r²SCAN with semicore states run on a-InGaZnO4 at a low density of 5.53 g/cm³, O atom (bonded to 2 In and 1 Zn at 2.01 to 2.11 Å), defect-free, quenched sample 8 (remark: such values missed their lab check; a learned potential made the glass) finished: quadrupole coupling C_Q of ¹⁷O = 5.08 MHz